DFT results

With PBEsol, we obtain for intermetallic FePt₂Ni (P4/mmm) (+1% uniaxial strain along [100]) a magnetic moment of 1.2 μB/atom.
With PBEsol, we obtain for intermetallic MnAu₉Cu₂ (P4/mmm) (at 10 GPa) a magnetic moment of 0.4 μB/atom.
With HISS, we obtain for intermetallic V₃Ru₂Fe₂ (C2/m) (spins parallel) a magnetic moment of 0.2 μB/atom.
Calculations on Rh2O3(II)-type diiron trioxide (Pbcn) with HSE06 yield a magnetic moment of 2.0 μB/atom. In the lab, Fe2O3 (γ (maghemite), cubic) shows a saturation moment per atom of 0.48 μB.
Calculations on UCoP₂ (uranium cobalt phosphide) (P4/nmm) (+1% uniaxial strain along [001]) with HSE06 yield a magnetic moment of 0.7 μB/atom.
Calculations on intermetallic RhNi₃Cu₄ (I4/mmm) (at 15 GPa) with PBEsol yield a magnetic moment of 0.1 μB/atom.
With HSE06, we obtain for HfMn₂Sb₂ (hafnium manganese antimonide) (I4/mmm) a magnetic moment of 1.7 μB/atom.
Calculations on NiFeYBaO₅ (P4mm) with vdW-DF yield a magnetic moment of 0.6 μB/atom.